Computed values

r²SCAN run on Y2Ni3Si5 (Ibam), (110) surface, ending in Si over 2 Ni finished: work function Φ = 4.68 eV
r²SCAN with HSE06 band edges run on B₃BiO₆ (Pca2₁), F_O, on the 4a site, fractional coordinates 0.21, 0.31, 0.54 (remark: further charges may be stable) finished: (0/1+) thermodynamic transition level above the valence band edge = 4.19 eV, (0/1+) thermodynamic transition level below the conduction band edge = 1.18 eV
r²SCAN run on Al₂GdSi₂ (P3̄m1) finished: total magnetic moment per atom = 1.44 μ_B/atom
r²SCAN+rVV10 run on GaInMnS₄ (R3m) finished: vacuum level shift ΔE_vac across the layer = 2.32 eV, monolayer thickness between outermost atomic centers = 9.17 angstrom, interlayer d-spacing of the bulk = 12.07 angstrom, distance of closest approach between atoms of different layers = 3.60 angstrom
r²SCAN+rVV10 run on (010) S₃Tl₄ surface (P2₁/c), terminated by a half layer of Tl, with S beneath finished: outward shift δz of outer Tl atoms with respect to mid-slab = -0.30 angstrom
r²SCAN with HSE06 band edges run on P₅Y (P2₁/m), O_P, Wyckoff position 4f (0.29, 0.53, 0.4), growth conditions most favorable for the defect finished: ΔEf(q = +1) with the Fermi energy at the VBM = 1.98 eV, ΔEf(q = 0) with the Fermi energy at the VBM = 2.61 eV, ΔEf(q = -1) with the Fermi energy at the VBM = 3.37 eV
PBE0 run on wurtzite OZn, nearest-neighbor Si_Zn–Va_O pair (remark: Si_Zn–v_O(+4) may not be converged) finished: binding energy Eb for (Si_Zn-Va_O)⁴⁺ from Si_Zn²⁺ + Va_O²⁺ (> 0 is attractive) = -1.64 eV
r²SCAN with HSE06 band edges run on BaF₆Sr₂ (I4/mmm), Li_Sr (remark: further charges may be stable) finished: full width at half maximum of the emission band at 300 K for electron capture at charge 0 = 1.01 eV